We ran r2SCAN+rVV10 on a surface N atom (bonded to 5 Ti, and to Si of the adsorbate; 0.1 Å above the adsorbate-free surface's top heavy atom) beside intact adsorbed SiF2 on clean TiN(100) surface (at a coverage of 0.86/nm²) and found that its shortest N–Ti bond is 2.17 Å, its largest bond length d(N–Ti) is 2.23 Å and its distance from surface N to the bonded Si atom of the adsorbate is 1.80 Å.